DFT results

Calculations on palladium on the copper site (PdCu) in La₃Cu₂Zn₇ (C2/m, No. 12) (1 out of 6) with DFT (PBEsol) yield an average DOS within approximately ±0.4 eV of the Fermi level of 0.616 states/eV per atom. With r2SCAN meta-GGA, we obtain for lead on the silver site (PbAg) in silver aluminum selenide (P4̄m2, No. 115) (1 out of 8) a cell parameter a of 3.931 Å, a lattice parameter c of 6.517 Å, an avg. dopant–NN distance (4 neighbors) of 2.934 Å and a ΔV/V (per-atom volumes) of 2.418 %. With r2SCAN meta-GGA, we obtain for selenium on the phosphorus site (SeP) in LiSrP (P4/nmm, No. 129) (1 out of 16) a cell parameter a of 4.374 Å, a lattice parameter c of 6.821 Å, an avg. dopant–NN distance (4 neighbors) of 2.748 Å and a ΔV/V (per-atom volumes) of -0.010 %. With r2SCAN meta-GGA, we obtain for Cs₂Fe₂IBr₅ (Cm, No. 8) a volume of 37 Å³ per atom. Calculations on indium on the zinc site (InZn) in La₂Zn₂AsSbO₂ (P4mm, No. 99) (1 out of 8) with HSE06 hybrid DFT yield a computed width of the largest electronic gap close to E_F of 0.417 eV and a computed electronic gap between occupied and empty levels of 0.000 eV. Calculations on a neutral phosphorus monovacancy (VP) (site 6 of 6) in In₇AlP₆As₂ (R3m, No. 160) (48-atom simulation cell, with respect to the elemental phases) with DFT (PBEsol) (remark: doubtful) yield a formation enthalpy of 2.3 eV. With DFT-LDA, we obtain for a (100)-oriented surface of Cd₂OSe (Cmc2₁, No. 36) (t_film = 9.3 Å) a computed band gap E_g of 0.7 eV. Calculations on hafnium on the lanthanum site (HfLa) (next to 12 Ge) in La₂IrGe₃ (P6/mmm, No. 191) (1 out of 8) with HSE06 hybrid DFT yield a ΔE_sub of 2.4 eV. With DFT (PBEsol), we obtain for a neutral Sb vacancy (site 3 of 8) in InGa6AlSb8 (P1) (32-atom cell, from the pure elements) a formation enthalpy of 2.5 eV. Calculations on B2 cobalt aluminide (Pm3̄m, No. 221) with SOGGA11 yield an average DOS within approximately ±0.4 eV of the Fermi level of 0.559 states/eV per atom. With N12, we obtain for Ca2In8Ga (Cmmm) an average DOS within approximately ±0.4 eV of the Fermi level of 0.471 states/eV per atom. Calculations on hafnium on the titanium site (HfTi) in Ti₂Mo₃Si₃ (C2/c, No. 15) (1 out of 8) with r2SCAN meta-GGA yield an average DOS within approximately ±0.4 eV of the Fermi level of 0.580 states/eV per atom. With HSE03, we obtain for a (010)-oriented surface of Ba₂AuCu (Amm2, No. 38) (t_film = 9.1 Å) a computed band gap E_g of 0.0 eV. With DFT (PBEsol), we obtain for a neutral palladium monovacancy (v(Pd)) (site 2 of 4) in Ta₂VPd₉ (P4/mmm, No. 123) (24-atom simulation cell, with respect to the elemental phases) (remark: not the ground state) a formation enthalpy of 2.4 eV. With DFT (PBEsol), we obtain for a (100)-oriented surface of URh₂Ge₂ (P4/nmm, No. 129) (t_film = 8.3 Å) (remark: not the ground state) a work function of 4.3 eV. With HSE06 hybrid DFT, we obtain for a (101̄0)-oriented surface of Ca₆Pd₂Ge (P6̄2m, No. 189) (t_film = 20.1 Å) an average DOS within approximately ±0.2 eV of the Fermi level of 0.562 states/eV per atom. Calculations on Ag₂HgGeTe₄ (I4̄2m, No. 121) with DFT (PBEsol) (remark: without LO-TO splitting) yield a highest-frequency Γ mode without LO–TO splitting of 215 cm⁻¹. Calculations on a neutral gallium-on-phosphorus antisite defect (GaP) (site 2 of 5) in In₂Ga₆P₇As (Cm, No. 8) (32-atom simulation cell, with respect to the elemental phases) with HSE06 hybrid DFT (remark: doubtful: it includes the strain energy of another functional's geometry) yield a formation enthalpy of 2.6 eV. With vdW-DF2, we obtain for Nb10AgAu (C2/m) (remark: doubtful: it includes the strain energy of another functional's geometry) a mixing energy relative to Nb₅Ag and Nb₅Au in the Cmmm structure of -2.139 meV/atom. With DFT (PBEsol), we obtain for As substituting for Te (next to 2 Cd and 2 Zn) in Cd3ZnS2Te2 (Pmm2) (1 in 8) a computed width of the largest electronic gap close to E_F of 0.329 eV and a computed electronic gap between occupied and empty levels of 0.000 eV. Calculations on a 2D sheet of Ge₃As₂P (C2/m, No. 12) (thickness of 2 layers) with DFT-LDA yield an EA of 4.3 eV. Calculations on Zr10AlSnSb4 (C2) with DFT-LDA yield an average DOS within approximately ±0.4 eV of the Fermi level of 0.760 states/eV per atom. With r2SCAN meta-GGA, we obtain for SnCSi₈ (Cm, No. 8) a formation energy of 0.2 eV atom⁻¹. Calculations on W substituting for Al in AgAlO2 (P63/mmc) (1 in 8) with PBEsol+SOC (remark: doubtful: the moment doesn't fit the electron count, so bands are partly filled on this k-mesh) yield a M_tot per cell of 2.521 μ_B, a largest single-site spin moment (m_max) of 1.589 μ_B and a maximum absolute site-resolved orbital moment m_orb of 0.196 μ_B. With DFT-LDA, we obtain for Nb₃Ir (Pm3̄n, No. 223) an average DOS within approximately ±0.4 eV of the Fermi level of 0.778 states/eV per atom. With AM05, we obtain for a neutral Pd vacancy in Pd2AgCu5 (I4/mmm) (32-atom cell) an average DOS within approximately ±0.4 eV of the Fermi level of 0.327 states/eV per atom. With DFT (PBEsol), we obtain for the neutral gold self-interstitial (Auᵢ) in Au₆Ag₅Cu (Immm, No. 71) (supercell size: 36 atoms) an average DOS within approximately ±0.4 eV of the Fermi level of 0.273 states/eV per atom. Calculations on a (101̄0)-oriented surface of AlTiSiN (P6₃mc, No. 186) (t_film = 4.9 Å) with PET-OMAD-S (machine-learned potential) (remark: doubtful: the cells may differ in a second way, such as a distortion that only some of them made, so their differences needn't come from the stated change) yield an E_surf of 1.5 J m⁻². With DFT (PBEsol), we obtain for MgCdS₂ (Pmmn, No. 59) a volume of 19 Å³ per atom. With r2SCAN meta-GGA, we obtain for a neutral calcium monovacancy (VCa) in Ca₂Pt₄SnSi₃ (P4̄m2, No. 115) (supercell size: 30 atoms) an average outward displacement of the defect's nearest neighbors of -0.017 Å and a greatest distance moved by any host atom of 0.092 Å. With HSE06 hybrid DFT, we obtain for a neutral zinc monovacancy (VZn) in Cd₃ZnSe₄ (Amm2, No. 38) (32-atom simulation cell, with respect to the elemental phases) (remark: doubtful: it includes the strain energy of another functional's geometry) a formation enthalpy of 4.5 eV. With r2SCAN meta-GGA, we obtain for a neutral silicon monovacancy (VSi) (site 2 of 7) in SnGe₂Si₇ (P1, No. 1) (30-atom simulation cell, with respect to the elemental phases) (remark: doubtful) a formation enthalpy of 2.3 eV.